Calculated properties

Calculations on an O atom (in C2H7OSi; bonded to H and Si; accepting an H bond from O, donating an H bond to O) of the adsorbed product of the step O-SiMe2(NMe2)* + H2O → O-SiMe2(OH)* + HNMe2 (earlier: SiMe2(NMe2)2 binds at O-H and loses NMe2 as HNMe2) on α-cristobalite SiO2 (101) with silanol number αOH = 4.9 nm⁻² (single silanols) (adsorption density 0.61 nm⁻²) with r2SCAN on r2SCAN+rVV10 geometries (remark: the product may have lower forms) yield an atoms-in-molecules (AIM) charge on O in the ground state of -1.46 e, a Bader atomic charge q(O) in the core-hole final state, hole charge counted of -0.86 e and an adsorbate's uptake of Bader electrons in response to core ionisation (overstates the charge transfer) of 0.13.